Y3IrO6 (space group R-3) was studied in HSE06, where its electronic permittivity equals 4.24, its refractive index equals 2.06, its birefringence equals 0.079, its reflectance below the gap equals 0.120 and its electronic polarisability equals 16.7 Å³ per formula unit.

Within r2SCAN+SOC, mobile holes (h⁺) in lanthanum scandate (LaScO3) (space group R-3c) is found to have a highest power factor over relaxation time (300 K) of 12 ×10¹⁰ W/(m K² s), a highest power factor over relaxation time (600 K) of 33 ×10¹⁰ W/(m K² s) and a highest power factor over relaxation time (900 K) of 49 ×10¹⁰ W/(m K² s).

Within r2SCAN, CaAl2SiO6 (space group Cc) (at 600 kelvin) is found to have a cubic forces at classical thermal displacements percent of harmonic of 18, a four phonon percent of heat carrying phonons scattering of 8 and a tunnelling percent of conductivity of 23.

Sr3Al2TiO9 (space group P-3m1) was studied in r2SCAN, where its mean phonon frequency equals 326 cm-1, its Debye temperature of the mean phonon frequency equals 626 K, its widest phonon gap equals 49 cm-1, its zero point energy equals 60.7 meV/atom and its isochoric specific heat at 298 K equals 0.588 J/(g K).

Gd2Zn(SO4)2(TeO3)2 (space group P-1) was studied in HSE06, where its electronic permittivity equals 3.19, its refractive index equals 1.79, its birefringence equals 0.099, its reflectance below the gap equals 0.079 and its electronic polarisability equals 29.4 Å³ per formula unit.

Cd(OH)2 (space group P-3m1) was studied in r2SCAN+rVV10 and r2SCAN, where its strongest infrared line equals 424 cm-1, its strongest infrared line's intensity equals 833 km/mol, its total infrared intensity equals 1779 km/mol and its highest polar longitudinal frequency equals 3776 cm-1.

Within r2SCAN, Y3CuSiS7 (space group P6_3) (remark: signs depend on the cell's orientation) is found to have an electrons' part of the Pockels coefficient (r33) of -0.55 pm/V, an electrons' part of the Pockels coefficient (r13) of -0.02 pm/V, an electrons' part of the Pockels coefficient (r51) of -0.02 pm/V and an electrons' part of the Pockels coefficient (r41) of 0.00 pm/V.

Within r2SCAN, Bi2CuPtO6 (space group P2_1/c) is found to have a mean on site force constant (Bi) of 178 N/m, a mean on site force constant (Cu) of 178 N/m, a mean on site force constant (Pt) of 632 N/m and a mean on site force constant (O) of 175 N/m.